Simulation summary

Formula  Symmetry  Case  Method  Shortest H-Si distance [Å]  Distance of H from the nearest ideal Mo site (a vacated one) [Å]
MoSi2  I4/mmm  H trapped at a vacancy of Mo, H next to 1 Si  DFT (r2SCAN)  1.53  1.25